{"compound": "amorphous In-Ga-Zn-O (In:Ga:Zn = 1:1:4)", "system": "in the absence of defects", "method": "r2SCAN meta-GGA", "remark": "such values missed their lab check; a learned potential made the glass", "mean size of the quadrupole coupling C_Q of ⁶⁷Zn (highest of 4 quenched samples) [MHz]": 21.4, "scatter (1σ) of the mean size of the quadrupole coupling C_Q of ⁶⁷Zn (over 4 quenched samples) [MHz]": 1.4, "mean size of the quadrupole coupling C_Q of ⁷¹Ga (mean over 4 quenched samples) [MHz]": 15.0, "mean size of the quadrupole coupling C_Q of ⁷¹Ga (lowest of 4 quenched samples) [MHz]": 13.8, "mean size of the quadrupole coupling C_Q of ⁷¹Ga (highest of 4 quenched samples) [MHz]": 15.6, "scatter (1σ) of the mean size of the quadrupole coupling C_Q of ⁷¹Ga (over 4 quenched samples) [MHz]": 0.8}
{"compound": "low-density a-InGaZnO4 (ρ = 5.24 g/cm³)", "system": "24 Zn atoms, defect-free quenched configuration #8", "method": "HSE06 on r2SCAN geometries", "remark": "such values missed their lab check; a learned potential made the glass", "site-averaged absolute value of C_Q for ⁶⁷Zn (all Zn sites) [MHz]": 26.7, "mean absolute value of C_Q (e²qQ/h) for ⁶⁷Zn in the 22 ZnO4 polyhedra [MHz]": 24.1}
{"compound": "amorphous In-Ga-Zn oxide (In:Ga:Zn = 1:3:2)", "system": "24 Zn atoms, defect-free, quenched sample 7", "method": "r2SCAN with semicore states", "remark": "such values missed their lab check; a learned potential made the glass", "site-averaged absolute value of C_Q for ⁶⁷Zn (all Zn sites) [MHz]": 24.4, "mean absolute value of C_Q (e²qQ/h) for ⁶⁷Zn in the 21 ZnO4 polyhedra [MHz]": 25.4, "mean absolute value of C_Q (e²qQ/h) for ⁶⁷Zn in the 3 ZnO5 polyhedra [MHz]": 17.4}
{"compound": "amorphous In-Ga-Zn-O (In:Ga:Zn = 10:1:1)", "system": "6 Zn atoms, defect-free quenched configuration #1", "method": "r2SCAN with semicore states", "remark": "such values missed their lab check; a learned potential made the glass", "site-averaged absolute value of C_Q for ⁶⁷Zn (all Zn sites) [MHz]": 26.8, "mean absolute value of C_Q (e²qQ/h) for ⁶⁷Zn in the 4 ZnO4 polyhedra [MHz]": 30.4}
{"compound": "amorphous gallium zinc oxide with an atomic Ga:Zn ratio of 1:1", "system": "36 Zn atoms, defect-free quenched configuration #1", "method": "r2SCAN meta-GGA", "remark": "such values missed their lab check; a learned potential made the glass", "site-averaged absolute value of C_Q for ⁶⁷Zn (all Zn sites) [MHz]": 20.0, "mean absolute value of C_Q (e²qQ/h) for ⁶⁷Zn in the 29 ZnO4 polyhedra [MHz]": 21.2, "mean absolute value of C_Q (e²qQ/h) for ⁶⁷Zn in the 7 ZnO5 polyhedra [MHz]": 15.2}
{"compound": "amorphous indium zinc oxide with an atomic In:Zn ratio of 1:3", "system": "54 Zn atoms, defect-free quenched configuration #4", "method": "HSE06 on r2SCAN geometries", "remark": "such values missed their lab check; a learned potential made the glass", "site-averaged absolute value of C_Q for ⁶⁷Zn (all Zn sites) [MHz]": 21.3, "mean absolute value of C_Q (e²qQ/h) for ⁶⁷Zn in the 45 ZnO4 polyhedra [MHz]": 21.3, "mean absolute value of C_Q (e²qQ/h) for ⁶⁷Zn in the 8 ZnO5 polyhedra [MHz]": 17.7}
{"compound": "amorphous In-Ga-Zn-O (In:Ga:Zn = 2:2:1)", "system": "14 Zn atoms, defect-free quenched configuration #3", "method": "LAK on r2SCAN geometries", "remark": "such values missed their lab check; a learned potential made the glass", "site-averaged absolute value of C_Q for ⁶⁷Zn (all Zn sites) [MHz]": 25.0, "mean absolute value of C_Q (e²qQ/h) for ⁶⁷Zn in the 8 ZnO4 polyhedra [MHz]": 22.4, "mean absolute value of C_Q (e²qQ/h) for ⁶⁷Zn in the 3 ZnO5 polyhedra [MHz]": 19.1}
{"compound": "amorphous In-Ga-Zn-O (In:Ga:Zn = 1:1:2)", "system": "36 Zn atoms, defect-free quenched configuration #5", "method": "r2SCAN with semicore states", "remark": "such values missed their lab check; a learned potential made the glass", "site-averaged absolute value of C_Q for ⁶⁷Zn (all Zn sites) [MHz]": 22.6, "mean absolute value of C_Q (e²qQ/h) for ⁶⁷Zn in the 31 ZnO4 polyhedra [MHz]": 22.1, "mean absolute value of C_Q (e²qQ/h) for ⁶⁷Zn in the 4 ZnO5 polyhedra [MHz]": 17.8}